{"formula": "ScIrGa2", "sg": "P21/m, monoclinic", "xc": "r2SCAN", "ε_2 at 0.5 eV excluding the intraband (Drude) term": 44, "ε_2 at 0.75 eV excluding the intraband (Drude) term": 35, "ε_2 at 1 eV excluding the intraband (Drude) term": 29, "ε_2 at 1.25 eV excluding the intraband (Drude) term": 25, "ε_2 at 1.5 eV excluding the intraband (Drude) term": 17, "ε_2 at 2 eV excluding the intraband (Drude) term": 16}
{"formula": "Zr2Ti3Co2", "sg": "C2/m, monoclinic", "xc": "r2SCAN", "ε_2 at 3 eV excluding the intraband (Drude) term": 20, "ε_2 at 5 eV excluding the intraband (Drude) term": 8.6}